DFT results

With HSEsol, we obtain for C4H2N2O4 (P21/c) (at 6 GPa) a theoretical band gap of 3.48 eV.